DFT results

[PET-OMAD-S (machine-learned potential)] ZrWSn2S8 in No. 12 (remark: without LO-TO splitting): highest phonon wavenumber at q = 0 (without LO–TO splitting) = 353 cm-1
[r²SCAN+D3(BJ)-ATM] H8NC3Cl in No. 14 (remark: without LO-TO splitting): highest phonon wavenumber at q = 0 (without LO–TO splitting) = 3136 cm-1
[SevenNet-l3i5 (machine-learned potential)] CaZrO3 in No. 38 (remark: without LO-TO splitting): highest phonon wavenumber at q = 0 (without LO–TO splitting) = 590 cm-1
[MACE-MPA-0 (machine-learned potential)] TiPt2CoGe2 in No. 187 (remark: without LO-TO splitting): highest phonon wavenumber at q = 0 (without LO–TO splitting) = 222 cm-1
[SevenNet-l3i5 (machine-learned potential)] Mg2LiCd3Cu2 in C222 (remark: without LO-TO splitting): highest phonon wavenumber at q = 0 (without LO–TO splitting) = 328 cm-1
[PET-OMAD-S (machine-learned potential)] Ag4WO5 in No. 87 (remark: without LO-TO splitting): highest phonon wavenumber at q = 0 (without LO–TO splitting) = 696 cm-1
[PET-OMat-S (machine-learned potential)] Ag4Hf2Se5S in No. 6 (remark: without LO-TO splitting): highest phonon wavenumber at q = 0 (without LO–TO splitting) = 274 cm-1
[PET-OMat-S (machine-learned potential)] LiAg2TlSe2 in No. 164 (remark: without LO-TO splitting): highest phonon wavenumber at q = 0 (without LO–TO splitting) = 206 cm-1
[rVV10] AuAlF5 in No. 85 (remark: without LO-TO splitting): highest phonon wavenumber at q = 0 (without LO–TO splitting) = 728 cm-1
[DFT (r2SCAN)] MnFePdNi in No. 10 (remark: not the ground state; without LO-TO splitting): highest phonon wavenumber at q = 0 (without LO–TO splitting) = 293 cm-1
[EAM (force field)] PtCuAl6 in P4/mmm (remark: without LO-TO splitting): highest phonon wavenumber at q = 0 (without LO–TO splitting) = 309 cm-1
[r²SCAN+D3(BJ)] C28H14Cl2N4 in P-1, +0.75% biaxial strain in the (001) plane (remark: without LO-TO splitting): highest phonon wavenumber at q = 0 (without LO–TO splitting) = 3204 cm-1
[MACE-MPA-0+D3(BJ) (machine-learned potential)] Ca2HgO2I2 in No. 12 (remark: without LO-TO splitting): highest phonon wavenumber at q = 0 (without LO–TO splitting) = 513 cm-1
[Stillinger-Weber (force field)] Hg2Zn3S2Te3 in R3m (remark: without LO-TO splitting): highest phonon wavenumber at q = 0 (without LO–TO splitting) = 402 cm-1
[DFT (PBEsol)] BaMg2Si2O7 in C2/c, +1% uniaxial strain along [100] (remark: without LO-TO splitting): highest phonon wavenumber at q = 0 (without LO–TO splitting) = 1012 cm-1
[PET-MAD-S 1.6 (machine-learned potential)] HgPb4SSe4 in No. 160 (remark: without LO-TO splitting): highest phonon wavenumber at q = 0 (without LO–TO splitting) = 237 cm-1
[MACE-MPA-0 (machine-learned potential)] Ca2BiSbO6 in R-3 (remark: without LO-TO splitting): highest phonon wavenumber at q = 0 (without LO–TO splitting) = 656 cm-1
[SevenNet-l3i5 (machine-learned potential)] SrCaTeO5 in No. 8 (remark: without LO-TO splitting): highest phonon wavenumber at q = 0 (without LO–TO splitting) = 700 cm-1
[AM05] antiperovskite La3InN in Pm-3m, +4.5% biaxial strain in the (001) plane (remark: without LO-TO splitting): highest phonon wavenumber at q = 0 (without LO–TO splitting) = 351 cm-1
[DFT (r2SCAN)] Co7Pb in No. 139 (remark: doubtful; without LO-TO splitting): highest phonon wavenumber at q = 0 (without LO–TO splitting) = 259 cm-1
[PET-MAD-S 1.6 (machine-learned potential)] ZnGa2SnN4 in No. 6 (remark: without LO-TO splitting): highest phonon wavenumber at q = 0 (without LO–TO splitting) = 711 cm-1
[MACE-MPA-0 (machine-learned potential)] La4HfZrO10 in No. 38 (remark: without LO-TO splitting): highest phonon wavenumber at q = 0 (without LO–TO splitting) = 655 cm-1
[PET-OMAD-S+D3(BJ) (machine-learned potential)] C3H6N2S in P21/c (remark: doubtful: the cells may differ in a second way, such as a distortion that only some of them made, so their differences needn't come from the stated change; without LO-TO splitting): highest phonon wavenumber at q = 0 (without LO–TO splitting) = 3365 cm-1
[DFT (PBEsol)] Rh2Pt2Ni3Al7 in No. 123 (remark: without LO-TO splitting): highest phonon wavenumber at q = 0 (without LO–TO splitting) = 386 cm-1